Computed values

LaFeNb2O7Cl (P4/mmm) / PBEsol / density of states within about 0.4 eV of the Fermi level: 0.242 states/eV per atom / spin polarisation near the Fermi level: -80.77 % / largest spin moment on one atom: 3.603 μB
Mo, uniaxial strain ε = -1.2% along [001] / r²SCAN / calculated band gap: 0.0 eV; vs measured: unstrained Mo (Im-3m): band gap = 0 eV (a metal, no gap)
RbK4CuAs2 (R-3m) / HSE06 (remark: doubtful) / hole mass (harmonic mean over directions): 1.027 m_e
Mg3HgTeSe3 (Ima2) / PBEsol / mean electron effective mass: 0.13 m_e
V5MnFe4 (P4/mmm) / rVV10 / bulk modulus: 216 GPa
Y4IrSe3 (Cmmm) / PBEsol / density of states within about 0.2 eV of the Fermi level: 0.645 states/eV per atom
HfTi2P4 (Immm) / BLYP (remark: doubtful: it includes the strain energy of another functional's geometry) / formation energy: -0.7 eV/atom
Tl2O (R-3m) / rev-vdW-DF2 / formation energy: -0.7 eV/atom; vs measured: formation enthalpy = -178.7 kJ/mol (298 K)